Computed values

formula	case	theory	remark	result
amorphous SiO2 surface with an OH density of 4.1 nm⁻²	tricarbonyl(trimethylenemethane)ruthenium adsorbed on a full inhibitor layer of 2,2,6,6-tetramethyl-3,5-heptanedione (enol) (bound by Hthd + OH* → C11H19O2* + H2O; 1.4 per nm²), surface cell area 1.45 nm²	transition-state theory on ωB97M-V//r²SCAN+rVV10	not checked against measurements; one patch of a glass that a learned potential made; the reference layer relaxed to a lower form; the slab has a lower form; with estimated vibrations	decadic logarithm of the molecular desorption rate constant in s⁻¹ at 150 °C 11.8; decadic logarithm of the molecular desorption rate constant in s⁻¹ at 250 °C 12.9
unsupported 8-cation-layer (011) slab cleaved from ferroelectric o-HfO2 (Pca21)	polar axis: c, biaxial strain: -3%, adsorbates: none	PBEsol on r²SCAN+rVV10 geometries	not checked against measurements	E_bulk(parent crystal, same strain) − E_bulk(monoclinic P21/c, unstrained) 136.1 meV per cation
gaseous WF5(NEt2)	name: (diethylamido)pentafluorotungsten	B2GP-PLYP-D3(BJ)//ωB97X-D3(BJ)	not checked against measurements; the ion is at best metastable	adiabatic ionisation potential (AIP) 9.13 eV
InGaZnO4 (amorphous, low density, 5.24 g/cm³)	O atom (bonded to 2 In, 1 Ga and 1 Zn at 1.84 to 2.30 Å), pristine, quenched model 6	DFT-r2SCAN	such values missed their lab check; a learned potential made the glass	¹⁷O NMR quadrupolar coupling parameter C_Q -2.91 MHz; asymmetry parameter of the nuclear quadrupole interaction 0.82
decomposition of surface-bound CH2C(C)CH2 to surface-bound CH2C(C)CH and hydrogen adatom on Ru(10-15)	-	rev-vdW-DF2	not checked against measurements	energy change of the surface reaction, each species adsorbed on its own 0.58 eV
otherwise hydrogen-covered 4H-SiC(000-1)	reaction BH2* → BH* + H* (decomposition of an adsorbed fragment; the group's H moves to a surface C atom that is two bonds from its site) at two neighbouring top atoms (C-BH2 and bare C), 0.98 nm² supercell	transition-state theory on rev-vdW-DF2//r²SCAN+rVV10	r2SCAN+rVV10 missed its lab check on barriers	log10(k/s⁻¹) at 1100 °C 9.5; log10(k/s⁻¹) at 1350 °C 10.1; log10(k/s⁻¹) at 1600 °C 10.5
Al in place of Hf at the 180° domain wall on (010) in polar orthorhombic (Pca21) HfO2	with the tetragonal pattern reversed and the polar layers in register, which is locally Pbca, at -2% biaxial strain across the polar axis, charge -1, defect at (0, 0, 0) of the non-polar parent's cell, one defect per 52 Å² of wall	LDA on r²SCAN+rVV10 geometries	not checked against measurements; uncorrected for its images' field, which can attract the wall	defect–wall interaction energy, with attraction counted as positive 0.017 eV; magnitude of ΔE between the domains on either side of the wall 0.000 eV
AlH3F adsorbed on the Rh (111) facet	-	rev-vdW-DF2	-	shortest adsorbate-to-substrate Al–Rh bond distance 2.45 angstrom; shortest adsorbate-to-substrate H–Rh bond distance 1.61 angstrom; Al-F bond length of the adsorbed species 1.66 angstrom; max. Al-H bond length (adsorbate) 2.01 angstrom